First-principles data

* thortveitite-type cadmium pyrovanadate: DFT-PBEsol computed smallest direct gap 2.608 eV
* RbMgBi (P4/nmm), -2.25% biaxial strain in the (110) plane: mBEEF computed smallest direct gap 0.818 eV
* dimagnesium carbide (Fm-3m): hybrid DFT (HSE06) computed smallest direct gap 2.337 eV
* yttrium indium oxide (Pnma), +1.6% (010) biaxial strain: MS1 computed smallest direct gap 3.108 eV
* Al1 O3 Sn1 (P-31m), with the lattice vectors of AlGeO3: DSH+SOC computed smallest direct gap 5.652 eV
* Hf1 Se3 Te1 Zr1 (P3m1), +2% (0001) biaxial strain: DFT (r2SCAN) (remark: doubtful: the gap is so narrow that the bands may be crossed or inverted) computed smallest direct gap 0.484 eV
* Cs1 Na1 O4 Os1 (I-4): DD-r²SCANH computed smallest direct gap 5.035 eV
* rhombohedral BiFeO3 (R3c), +1% biaxial strain in the (10-10) plane: hybrid DFT (HSE06) computed smallest direct gap 3.621 eV, largest spin moment on one atom 4.062 μB, energy relative to the unstrained cell 0.856 meV/atom, mean in-plane stress, positive in tension 1.086 GPa; vs measured: unstrained BiFeO3 (perovskite, R3c): ordered moment 3.7 μB (for Fe, neutron diffraction)